Simulation summary

Rh at an Hf site in a-Hf41Si11N48, mean of the per-site values
functional: RPBE on r²SCAN geometries
remark: not checked against measurements; a learned potential made the glass; some hops don't start from their lowest state; only 1 site gave a value; sites were chosen for an easy hop of the host's atom
binding energy to a neighbouring Hf vacancy (positive if they attract): -0.32 eV
activation energy of the vacancy hop relative to Hf's own (barrier difference less binding): -0.72 eV

K at an Hf site in a-Hf41Si11N48, mean of the per-site values
functional: RPBE on r²SCAN geometries
remark: not checked against measurements; a learned potential made the glass; some hops differ from the host atom's; sites were chosen for an easy hop of the host's atom
binding energy to a neighbouring Hf vacancy (positive if they attract): 0.40 eV